Simulation summary

Within r²SCAN, triclinic CeCu3Gd11O24Sr [P1] is found to have a bulk modulus of 133 GPa. rhombohedral Bi2GeNiO6 [R3] was studied in r²SCAN, where its bulk modulus equals 122 GPa. trigonal Bi18CsN18Zr27 [P3m1] was studied in r²SCAN, where its bulk modulus equals 30 GPa. orthorhombic Hf3NiPt2 [Pnma] was studied in r²SCAN, where its bulk modulus equals 178 GPa. Zr2Se3 [C2/m] was studied in r²SCAN, where its bulk modulus equals 71 GPa. K2Si2O5 [Pccn] was studied in r²SCAN, where its bulk modulus equals 41 GPa. Ni9Si2As [Cmmm] was studied in r²SCAN, where its bulk modulus equals 228 GPa. Within r²SCAN, tetragonal CoIr2Ni2OsPt4 [P4mm] is found to have a bulk modulus of 272 GPa.